HSE06@PBE gives BaMg$_2$Bi$_2$ (P$\bar{3}$m1, no. 164) a theoretical band gap of 1.19 eV.